[PBE] monoclinic LaZrBO5 (space group #15): crystallographic density Dx = 5.34 g cm⁻³, decomposition energy (negative if stable) = 165 meV per atom, E_coh = 7.08 eV/atom
[DD-r2SCANH with spin-orbit coupling] monoclinic Bi2CdS4 (space group #12): computed band gap Eg = 1.60 eV
[r²SCAN] orthorhombic YPb (space group #63): crystallographic density Dx = 8.47 g cm⁻³, decomposition energy (negative if stable) = 22 meV per atom, E_coh = 4.15 eV/atom, N(EF) = 0.51 per eV per atom
[an optimally tuned hybrid (PBE-based, with a spin-orbit correction)] tetragonal CsYW2O8 (space group #126): min. direct gap minus Eg (optimally tuned hybrid DFT) = 0.04 eV
[HSE06] AgHgOBr (space group Pmma): computed band gap Eg = 1.67 eV
[HSE06] FeTaO4 (space group P21/c): computed band gap Eg = 3.58 eV
[LDA] orthorhombic LuCo2B6 (space group #71), compare: mixture: volume in the local-density approximation = 8.26 Å³/atom, E_form calculated within the LDA = -0.532 eV/atom
[HSE06] trigonal TlPt2S3 (space group #164): K_HSE06 = 30 GPa, shear modulus calculated with the HSE06 hybrid functional = 18 GPa, E (HSE06) = 44 GPa
[r²SCAN] rhombohedral NaCN (space group #160): formation energy = -0.20 eV/atom; vs measured: NaCN (III): formation enthalpy = -0.3102 eV/atom
[r2SCAN+U] PbNiTeO6 (space group R3): V/N = 14.1 Å³/atom
[r²SCAN] NiAcO3 (space group Pm-3m): magnetic moment per atom = 0.20 μB per atom
[HSE06] EuSeO3 (space group P-1): max. atomic moment = 6.78 μ_B, net magnetization = 0.89 T, E(lowest non-FM order) − E(FM) = 0.0 meV per magnetic atom
[PBE] Nb3B4 (space group Immm): crystallographic density Dx = 7.27 g cm⁻³, decomposition energy (negative if stable) = -5 meV per atom, E_coh = 7.36 eV/atom, N(EF) = 0.30 per eV per atom; vs measured: density = 7.3 g/cm³
[r²SCAN] KCuFe2O4 (space group C2/m): magnetic moment per atom = 0.00 μB per atom
[HSE06] hexagonal TmScF6 (space group #174) (remark: 4f levels left out): computed smallest valence-to-conduction band separation at the same k-point = 8.97 eV
[a fit to the RPA's screening (on r2SCAN's bands)] TlCl3 (space group C2/m): screening wavenumber = 1.23 Å⁻¹